DFT results

- Cu in Fm-3m: r²SCAN+D4 density 9.35 g/cc, E_hull (compound itself excluded from the hull) 0 meV per atom, electronic DOS g(E_F) 0.28 per eV per atom; vs expt.: density 8.9 g/cm³ (fcc, 298 K)
- rhombohedral Zn3BeS4 in R3m: r²SCAN+rVV10 density 3.82 g/cc, E_hull (compound itself excluded from the hull) 35 meV per atom, cohesive energy 3.65 eV/atom
- rhombohedral Zn7Sn(O2)8 in R-3: r²SCANh heat of formation -0.78 eV/atom
- W11Al4 in P-1, (1-12) surface: DFT-r2SCAN surface formation energy 2.66 J/m²
- ε-iron monosilicide, (111) face: DFT-r2SCAN surface formation energy 2.25 J/m²
- cubic ThPb3 in Pm-3m, (111) face: DFT-r2SCAN surface formation energy 0.50 J/m²
- hexagonal Th5Ge3 in P63/mcm, (10-12) face: r²SCAN+rVV10 work function φ 3.26 eV
- Hg12Cd11CrO24 in C2/m: r²SCANh atomic volume 16.0 Å3/atom
- rhombohedral Ca3SiO5 in R3m: r²SCAN+rVV10 density 3.12 g/cc, E_hull (compound itself excluded from the hull) 51 meV per atom, cohesive energy 6.16 eV/atom; vs expt.: density 3.02 g/cm³ (hatrurite, X-ray density)
- orthorhombic K2Zn3SiAs4 in C222: r²SCAN+rVV10 magnetic moment 0.00 Bohr magnetons per atom
- NiGe2 in Cmce: revTPSS atomic volume 14.6 Å3/atom
- CuMgInTe3 in I-42d, (110) surface: DFT-r2SCAN surface formation energy 0.35 J/m²
- triclinic Sr4Mg3CdCo4(PO4)8 in P1: r²SCAN+U magnetic moment 0.00 Bohr magnetons per atom
- tetragonal HoAgTe2 in P-421m: DFT-r2SCAN atomic volume 29.4 Å3/atom
- MgTe in F-43m: r²SCAN+rVV10 density 3.78 g/cc, E_hull (compound itself excluded from the hull) -492 meV per atom, cohesive energy 3.19 eV/atom; vs expt.: MgTe (phase not stated): cohesive energy 571 kJ/mol (heats of formation); MgTe (wurtzite, P63mc): density 3.85 g/cm³
- orthorhombic MoAl2 in Cmcm: DFT-r2SCAN modulus of rigidity 109 GPa, Young's modulus 265 GPa
- hexagonal Cu2HfSn in P63/mmc, (11-20) face: RPBE adsorption energy of atomic hydrogen at the GGA-RPBE level -0.49 eV, E_ads of OH (RPBE) -1.54 eV, relative adsorption energy E_ad(H) − E_ad(OH) at the RPBE level 1.05 eV
- tetragonal Cu3AsTe4 in I-42m, neutral missing As atom, As-rich conditions: DFT-r2SCAN formation energy E_f 1.11 eV
- CdInAsS in R3m: r²SCAN+rVV10 K_0 61 GPa
- Sn3Te in P4/mmm: r²SCAN+rVV10 K_0 52 GPa
- trigonal Ge2Te3 in P-31m: r²SCAN+rVV10 electronic DOS g(E_F) 0.389 per eV per atom
- orthorhombic CuTaS3 in Pnma: a search for surface states (r²SCAN+rVV10) theoretical band gap of the surface at the semilocal level 0.56 eV
- HfZn in Pm-3m: DFT-r2SCAN (remark: −3.13 eV on another face) r²SCAN ΔE_ads(O) -3.783 eV
- orthorhombic Ag2SnTe3 in Imm2: r²SCAN+rVV10 atomic volume 32.9 Å3/atom
- Cu8Ga in I4/mmm: r²SCAN+rVV10 magnetic moment 0.00 Bohr magnetons per atom
- orthorhombic MnNi5 in Cmmm: DFT-r2SCAN heat of formation -0.13 eV/atom
- Cs4VCl6 in R-3c: a search for hops corrected in HSE06 (with a learned potential, which alone relaxed some or all structures) activation energy for chlorine migration by the vacancy mechanism along the most favourable path, calculated with HSE06 0.431 eV
- Cu6ZnO8 in Fm-3m: DFT-r2SCAN atomic volume 12.2 Å3/atom
- orthorhombic Sc3WO7 in C2221: DFT-r2SCAN atomic volume 11.4 Å3/atom
- cubic Mg4Zr12N15 in Im-3m, ISPIN = 1: DFT-r2SCAN density 6.22 g/cc, cohesive energy 6.48 eV/atom, electronic DOS g(E_F) 0.192 per eV per atom
- triclinic YBi17In6O36 in P1, (110) face: DFT-r2SCAN surface formation energy 0.38 J/m²
- Nb2SnB in P63/mmc: DFT-r2SCAN density 7.97 g/cc, E_hull (compound itself excluded from the hull) 27 meV per atom, cohesive energy 6.03 eV/atom, electronic DOS g(E_F) 0.51 per eV per atom